| Crystal | Space group | Theory | Formation energy referenced to the P$\bar{6}$m2 phases of AlBNAs and AlBNP [meV atom⁻¹] |
|---|---|---|---|
| Al$_2$B$_2$N$_2$AsP | Pmm2 | DFT-LDA | -4.570 |